First-principles data

Cl6 Li1 W1 [R3] by r2SCAN (remark: the magnetic order is undecided) -> largest atomic magnetic moment 0.59 μ_B, magnetization 0.06 T, lowest energy among non-FM spin configurations, referenced to FM 1 meV per magnetic atom
F2 Li1 O2 V1 [P2/c] by r2SCAN+U (remark: the crystal is unstable) -> oxidation potential vs. Li metal 4.01 V, reduction limit V_red (vs. Li) 4.68 V